DFT results

V4GaSiN2 in P-6m2; HSE06; computed band gap Eg 0.00 eV
Ga3AlNAs3 in Amm2; PBEsol; mean atomic volume 19.6 Å³/atom
Y2Pt3AuAl2 in P3m1, constrained to the Y2Pt3NiAl2 lattice; HSE06; density of electronic states g(E) within roughly 0.2 eV on either side of the Fermi level 0.457 states/eV per atom
Ta2Co3Cu in R-3m, shear strain of +4.5% between the [0001] and [1-100] directions; r2SCAN+rVV10; computed band gap Eg 0.00 eV
SrCaAuSb in F-43m, uniaxially strained by -0.75% along [100]; evGW0@r2SCAN; computed minimum vertical band gap 0.835 eV
Cs2AgAuTiS4 in C222; PBEsol; mean atomic volume 26.4 Å³/atom
NaHClBr in Cm, +0.75% (100) biaxial strain; PBEsol; mean atomic volume 25.6 Å³/atom
Zr2CB in P4mm; PBEsol; incompressibility 198 GPa
Ba2NbSnO6 in Fm-3m; r2SCAN; mean atomic volume 14.9 Å³/atom
CaAg2 in Imma, +1.5% (010) biaxial strain; HSE06; computed band gap Eg 0.00 eV
BaSnN2 in P4/nmm, constrained to the BaTiN2 lattice; r2SCAN; mean NN distance 2.150 Å; mean first-shell distance at the Sn site 1.981 Å
RhCuAl4 in R-3m; PBEsol+DMFT; largest screened d-shell local moment in the paramagnetic phase 0.000 μB; maximum instantaneous local moment of a d shell 1.053 μB; quasiparticle mass renormalization 1.014